Simulation summary

formula, space group, system, method, volume per atom [Å³/atom]
strontium aluminum oxide (SrAlO₃), "Pm3̄m, cubic", -, MACE-MPA-0 (machine-learned potential), 11.5
titanium tantalum boride (TiTa₃B₄), "Pmm2, orthorhombic", uniaxial strain ε = +1.2% along [001], PBEsol, 11.0
BaZn2O3, Immm, -, r²SCAN, 13.3
Mg₄ZnSeTe₄, "R3m, rhombohedral", -, r²SCAN, 31.1
Co₂Pt₂Ni₃ intermetallic, "R3̄m, rhombohedral", uniaxial strain ε = -2.4% along [11̄00], EAM (force field), 12.0
NiCu intermetallic, "P3m1, trigonal", at 2 gigapascals, PBEsol, 10.7
Co₃PtNi₂ intermetallic, "P3m1, trigonal", -, SevenNet-l3i5 (machine-learned potential), 11.9
NbVN2, Pmm2, -, r²SCAN, 9.7
Ta₂NbIr₃Ga₃ intermetallic, "Amm2, orthorhombic", "ordered, space group Amm2, 0% unlike pairs", r²SCAN, 15.5
NaAs₄N₃O₆, "P6/mmm, hexagonal", -, r2SCAN+D3(BJ), 15.3
barium lead oxide (BaPbO₂), "P4/mmm, tetragonal", -, HSE06, 19.4
BeCdSnGeP4, I-4, -, r²SCAN, 21.3